Computed values

According to DFT (r2SCAN), CaCoGa4 (space group No. 11) has a unit-cell edge length a of 4.051 angstrom, a b-axis length of 6.509 angstrom and a unit-cell parameter c of 8.043 angstrom.
At the hybrid DFT (HSE06) level, neutral V_{Ga} in MgGaSnN3 (space group No. 9) (36 atoms per supercell, pure elements as reference) shows a ΔEf of 7.86 eV.